Compound	System	Theory	Remark	C_Q(¹⁷O) [MHz]
low-density amorphous InGaZnO4 (5.24 g/cm³)	O atom (bonded to 1 In, 1 Ga and 1 Zn at 1.80 to 2.19 Å), defect-free, quenched sample 5	HSE06 on r2SCAN geometries	such values missed their lab check; a learned potential made the glass	-3.61